crystal & symmetry & case & method & remark & result \\
\hline
MgCd$_4$S$_3$Se$_2$ & Cm & Hg$_\text{Cd}$ center (site 4 of 4), 1 out of 16 & PBEsol & doubtful: it relaxed to a cell whose proportions differ from the given one's by over 8% & substitution energy 0.87 eV \\
TiRuPtAl & P4mm & Sc$_\text{Ti}$ center, 1 out of 8 & PET-OMat-S (machine-learned potential) & - & substitution energy -0.19 eV \\
Sn$_2$As$_2$Se$_5$ & P-3m1 & Br$_\text{Se}$ center (next to 3 As), 1 out of 20 & r²SCAN+rVV10 & - & a 3.974 Å; average bond length at the dopant site (3 nearest neighbors) 2.972 Å \\
Y2SnC & P63/mmc & (10-10) surface, 15.5 Å film & r2SCAN & - & E$_{surf}$ 1.37 J m⁻² \\
V3C2 & Cmcm & - & PET-OMat-S (machine-learned potential) & - & arithmetic mean of the Voigt and Reuss shear moduli 143.4 GPa; aggregate Young's modulus Y (VRH) 365.6 GPa; largest normal-mode wavenumber at the simulation cell's Brillouin-zone center 765.1 1/cm; Poisson's ratio (Voigt–Reuss–Hill average) 0.275; speed of sound (longitudinal, polycrystalline) 8.780 km/s; polycrystalline shear wave velocity 4.894 km/s \\
TiMnCoGe & F-43m & neutral Co$_\text{Ge}$ center, simulation box of 32 atoms & r2SCAN & doubtful & total spin moment per cell 5 Bohr magnetons; maximum spin magnetic moment on a single atom 2.144 Bohr magnetons \\
RbKSe$_5$ & Cm & (010) facet, 16.8 Å thick layer & HISS & - & calculated band gap 2.04 eV \\
MgRuIrGe & F-43m & Sn$_\text{Mg}$ center, 1 out of 8 & optB88-vdW & doubtful: it includes the strain energy of another functional's geometry & substitution energy 1.16 eV \\
NaAgC2 & P4/mmm & (110) surface, 15.8 Å film & TASK & - & IP 5.38 eV \\
Ba$_2$N$_2$At & C2/c & - & r2SCAN & - & calculated band gap 0.00 eV \\
Nb$_2$Ni & I4/mcm & - & PBEsol & without LO-TO splitting & maximum zone-center phonon frequency (no LO-TO splitting) 318 1/cm \\
Ta$_5$Mn$_4$Fe & P4/mmm & (110) facet, 4.3 Å thick layer & r2SCAN & doubtful & magnetization M 0.70 μB/atom \\
Cu$_2$HPS$_4$ & P1 & - & LDA & doubtful & hole eff. mass (directional harmonic avg.) 1.033 m_e \\
Sr$_2$In$_2$Bi$_2$As & C2/m & Si$_\text{Bi}$ center, 1 out of 8 & r2SCAN & - & density of states N(E) averaged over approximately E$_F$ ± 0.4 eV 0.294 states/eV per atom \\
MnRhPt$_6$ & I4/mmm & neutral V$_\text{Pt}$ center (site 1 of 2), pure-element reservoirs, 32-atom supercell & PBEsol & - & E$_{form}$ 1.53 eV \\
MgAg$_2$SiS$_4$ & I-42m & - & HSE06 & - & calculated widest DOS gap near the Fermi level E$_F$ 2.639 eV; calculated energy of the lowest unoccupied state relative to the highest occupied state 2.639 eV \\